Simulation summary

We ran r2SCAN+D3(BJ) on P incorporated on the Te sublattice (P_Te) in Bi2TeI [R-3m] (1 in 8) and found that its lattice constant a is 4.338 Å, its lattice constant c is 54.81 Å, its mean distance from the doped site to its 3 nearest neighbours is 2.730 Å and its change in volume per atom is -2.701 %.
We ran GGA-PBE on the (001) surface of PtSn4 [Ccce] (9.6 Å film) and found that its density of states within about 0.2 eV of the Fermi level is 0.542 states/eV per atom.
When Nb incorporated on the Zr sublattice (Nb_Zr) in ZrPt3Si4 [Pm] (under -3% of biaxial strain in the (001) plane (on the ordered crystal's own axes), 1 in 4) is calculated with GGA-PBEsol, the lattice constant a is 5.517 Å, the lattice constant b is 3.515 Å, the lattice constant c is 6.386 Å, the mean distance from the doped site to its 10 nearest neighbours is 2.713 Å and the change in volume per atom is -0.636 %.
When a (001)-oriented δ′-dititanium nitride surface (11.0 Å film) is calculated with optB86b-vdW, the density of states within about 0.2 eV of the Fermi level is 0.610 states/eV per atom.